| Formula | Symmetry | System | Theory | Remark | Result |
|---|---|---|---|---|---|
| the gas-phase reaction SnMe3Cl → SnMe3 + Cl | - | - | a collision-limit estimate on r2SCAN-D4//PBE0-D3(BJ) | not checked against measurements | common logarithm of an upper bound on the high-pressure-limit rate constant in s⁻¹ at 200 °C -28.5; common logarithm of an upper bound on the high-pressure-limit rate constant in s⁻¹ at 300 °C -20.6; common logarithm of an upper bound on the high-pressure-limit rate constant in s⁻¹ at 400 °C -15.0 |
| am-SiO2 with 4.1 F per nm² of surface | - | reaction Si* + F* + H(Me2amd)(g) → Si(Me2amd)* + HF(g) (Me2amd = N,N'-dimethylacetamidinate) at a top Si atom (originally bonded to 3 O and 1 F), 1.45 nm² cell | HSE06-D3(BJ)//r2SCAN+rVV10 | not checked against measurements; a state may be metastable; one patch of a glass that a learned potential made | reaction energy of the ligand's uptake 0.36 eV |
| the reaction RuOF* → RuO* + F* on Ru(0001) precovered with 23.6 B per nm² | - | 1.02 nm² cell | rev-vdW-DF2 | this method missed its lab check on clean surfaces' barriers; the layer has a lower arrangement that the search missed; the surface itself rearranges; the search may have missed a lower arrangement of the layer; only an estimate, as no saddle converged | E_TS(covered) − E_TS(clean), both relative to the gas phase -2.47 eV |
| amorphous Ga-Zn oxide (Ga:Zn = 5:1) | - | O atom (bonded to 3 Ga; 3.74 Å from the defect) at interstitial H (charge +1; as a hydroxyl; nearest metals Ga at 2.5 Å, Zn at 2.6 Å, Ga at 2.8 Å, Ga at 3.4 Å and Zn at 3.5 Å) | HSE06 on r2SCAN geometries | such values missed their lab check; a learned potential made the glass; includes a lasting rearrangement of the glass | ¹⁷O quadrupolar coupling constant C_Q 5.78 MHz |
| bare α-Al2O3(0001) | - | ordered monolayer of the phosphonic acid C4H11O3P (R-PO(OH)2 → RPO3H* + H*, R = butyl, H* on a surface anion), 2.56 molecules per nm², 1 per cell | r2SCAN+rVV10 on rev-vdW-DF2 geometries | this kind of calculation missed its lab check; such changes were mostly too negative; protons moved, so the layer isn't quite the equation's product; includes a rearrangement of the surface | change in work function after coating, taken as the vacuum-level step with band bending neglected -0.38 eV |
| wurtzite Al0.75Sc0.25N with In on 16.7% of the cation sites | - | stress-free, one quasi-random Al28Sc12In8N48 cell, uniform polarization reversal through the layered hexagonal structure | HSE06 on r2SCAN+rVV10 geometries | not checked against measurements | polarization switching barrier 177.7 meV per formula unit |
| low-density a-InGaZnO4 model with ρ = 4.75 g·cm⁻³ | - | O atom (bonded to 1 Ga and 2 Zn at 1.82 to 1.96 Å), defect-free, quenched sample 5 | r2SCAN with semicore states | such values missed their lab check; a learned potential made the glass | ¹⁷O quadrupolar coupling constant C_Q -4.94 MHz |
| o-HfO2 (Pca2₁, polar) | - | (011) film at +2% biaxial strain, uniform polarization reversal with the polar and spacer layers swapping roles | r2SCAN+rVV10 | not checked against measurements | polarization switching barrier 85.1 meV per formula unit; P_sp (half the switching charge along c) 48.2 μC cm⁻²; out-of-plane P_s 33.4 μC cm⁻² |
| tetragonal TiAl3 | I4/mmm, no. 139 | solute Na atoms, rich limits set by the pure elements or spontaneous vacancies, ignoring other compounds | optB86b-vdW on r2SCAN geometries | the same calculation in r2SCAN missed its lab check; this route is in doubt | equilibrium activation energy for diffusion by the Al vacancy mechanism, relative to its most stable site (Ti-rich limit) 2.75 eV; Q (V_Al mechanism, equilibrium, Al-rich, from the most stable site) 4.65 eV |
| Sn-site Al in free-standing 1T-SnSe2 single layer | - | - | hybrid DFT (HSE06) | a lower bound, as the guest's own compounds aren't counted; not checked against measurements | neutral dopant formation energy in Sn-rich conditions with fcc Al as the dopant reference -0.12 eV; neutral dopant formation energy in Se-rich conditions with fcc Al as the dopant reference -1.34 eV |
| gas-phase dissociation GaF3(py) → GaF3 + pyridine | - | py: pyridine | B2GP-PLYP-D3(BJ)//ωB97X-D3(BJ) | not checked against measurements | energy required to break the bond at T = 0 K 1.80 eV |
| F-transfer step from adsorbed BF2 to the W(110) surface, BF2* → BF* + F* | - | - | harmonic transition-state theory on RPBE//rev-vdW-DF2 | - | base-10 logarithm of the forward reaction rate constant in s⁻¹ at 200 °C 8.7; base-10 logarithm of the forward reaction rate constant in s⁻¹ at 300 °C 9.4; base-10 logarithm of the forward reaction rate constant in s⁻¹ at 400 °C 9.9; base-10 logarithm of the per-site reverse rate constant in s⁻¹ at 300 °C and unit coverages 4.7 |
| SiCl2/Ni(111) adsorption system | - | - | rev-vdW-DF2 | - | closest Cl(ads)–Ni(surf) contact 2.48 Å; closest Si(ads)–Ni(surf) contact 2.18 Å; longest Cl-Si bond length in the adsorbate 2.17 Å |
| cubic CoSi2 | Fm-3m, no. 225 | fluorite-type structure, in shear on (001) along [110], other stresses relaxed | DFT (r2SCAN) | - | bond distance r_Co–Si (bond with the largest elongation, shear strain 0%) 2.300 Å; bond distance r_Co–Si (bond with the largest elongation, shear strain 1.4%) 2.307 Å; bond distance r_Co–Si (bond with the largest elongation, shear strain 3.5%) 2.316 Å; bond distance r_Co–Si (bond with the largest elongation, shear strain 7%) 2.333 Å; bond distance r_Co–Si (bond with the largest elongation, shear strain 10.5%) 2.349 Å |
| Ag grown pseudomorphically on monolayer WSe2 | - | 1 monolayer | r2SCAN+rVV10 | - | work function (WF) 4.95 eV; shortest interfacial bond length to substrate Se 2.87 Å; net Bader charge per atom of the first layer 0.03 e; surface-layer spin moment per atom, magnitude, from Hirshfeld analysis 0.00 μB; surface-layer d-band centre with respect to the Fermi level -3.61 eV |
| cubic NiAl | Pm-3m, no. 221 | solute Co atoms, rich limits set by the pure elements or spontaneous vacancies, ignoring other compounds | RPBE on r2SCAN geometries | the same calculation in r2SCAN missed its lab check; this route is in doubt | Q (V_Ni mechanism, equilibrium, Ni-rich, from the most stable site) 3.86 eV; equilibrium activation energy for diffusion by the Al vacancy mechanism, relative to its most stable site (Ni-rich limit) 2.59 eV; equilibrium activation energy for diffusion by the Ni vacancy mechanism, relative to its most stable site (Al-rich limit) 2.82 eV; Q (V_Al mechanism, equilibrium, Al-rich, from the most stable site) 5.72 eV |
| hexagonal Si3N4 | P63/m, no. 176 | β-Si3N4-type structure, in compression along [0001], other stresses relaxed | RPBE | past the first instability in r2SCAN | true compressive stress at 12% compression 77.6 GPa; true compressive stress at 14% compression 96.8 GPa; true compressive stress at 16% compression 117.6 GPa; true compressive stress at 18% compression 140.5 GPa; true compressive stress at 20% compression 166.8 GPa; true compressive stress at 22% compression 195.3 GPa |
| gas-phase dissociative ionization e⁻ + GeMe2Cl → GeMeCl⁺ + CH3 + 2 e⁻ | - | - | PBE0-D3(BJ)//ωB97X-D3(BJ) | not checked against measurements | thermochemical reaction threshold ΔE(0 K) 10.44 eV |
| amorphous In-Ga-Zn oxide (In:Ga:Zn = 5:1:6) | - | O atom (bonded to 2 In and 2 Zn; 2.86 Å from the defect) at an O vacancy (charge +2; the missing O was bonded to 4 In; nearest metals In at 1.7 Å, In at 2.1 Å, In at 2.3 Å, In at 2.5 Å and Zn at 3.2 Å) | DFT (r2SCAN) | not checked against measurements; a learned potential made the glass; includes a lasting rearrangement of the glass; without the cell's charged background, about 0.2 eV higher per unit of positive charge; with the core hole its sign may differ | O 1s XPS binding energy shift (initial-state approximation) referenced to the mean of all O sites in the defect-free film 0.14 eV; O 1s BE shift (initial state only, same atom, defective minus pristine) 0.00 eV |
| cubic ZnSe | F-43m, no. 216 | full screw dislocation, Burgers vector 1/2⟨110⟩, line along ⟨110⟩, core structure: shuffle set, in the middle of a six-membered ring, dipole array with cores 20 Å apart | HSE06 on r2SCAN geometries | the same calculation in r2SCAN missed its lab check | dislocation core energy difference from the r2SCAN lowest-energy core reconstruction 0.003 eV/Å |
| CH3N(C)CH3/Co(0001) adsorption system | - | - | rev-vdW-DF2 | - | closest C(ads)–Co(surf) contact 1.86 Å; longest C-N bond length in the adsorbate 1.46 Å |
| aqueous cleavage of the Si-O bond of Si(CH=CH2)(OH)2-OSiH3 (a cluster model of a low-k film or a silane's monolayer) by HF with H3O⁺ | - | 3 further explicit waters, etchant at 1 mol/L, its parts already together, associative path | r2SCAN-D4/SMD//B3LYP-D4 | this method missed its lab check | relative Gibbs energy of the pre-reactive complex (25 °C, separated reactants as zero) 17.5 kJ/mol; activation free energy ΔG‡ from the isolated reactants to TS1 at 25 °C (H transfer with formation of the Si-F bond) 60.8 kJ/mol; Gibbs free energy of the first intermediate (adduct) relative to the separated reactants at 25 °C 43.0 kJ/mol; free energy of the hydrogen-transfer transition state TS2 with respect to the isolated reactants at 25 °C 44.1 kJ/mol; G(INT2, adduct) − G(separated reactants) at 25 °C 41.4 kJ/mol; free energy of the product complex with respect to the isolated reactants at 25 °C 10.7 kJ/mol |
| one Cr atom on free-standing monolayer 1T-HfSe2 with one Se vacancy in the upper face | - | - | RPBE on r2SCAN+rVV10 geometries | the same calculation in r2SCAN+rVV10 missed its lab check; may not be converged | saddle-point energy for permeation relative to the free atom -0.46 eV; energy difference between the penetration transition state and an adatom on the pristine sheet, positive if the transition state is higher 1.43 eV |
| dicobalt hexacarbonyl tert-butylacetylene adsorbed on bare TiN(100) | - | coverage 0.56 per nm², intact | r2SCAN+rVV10 | this method missed its lab check; partly dissociated, with a bond stretched by over 18% | binding energy to the surface (negative if bound) -2.91 eV |